Simulation summary

* Ag8Sn (I4/mmm): GGA-PBEsol ΔH<sub>f</sub> -0.02 eV per atom
* Y2CuNi3Ge4 (P-4m2), neutral Ge vacancy (site 2 of 3), 30-atom cell: r²SCAN density of electronic states g(E) within roughly 0.4 eV on either side of the Fermi level 0.490 states/eV per atom
* Ta9VMo6 (Cm), close pair: HSE (remark: doubtful: it includes the strain energy of another functional's geometry) pair binding energy (negative = bound) -0.066 eV
* Co<sub>4</sub>CuHg<sub>3</sub>S<sub>8</sub> (R-3m): r²SCAN ΔH<sub>f</sub> -0.31 eV per atom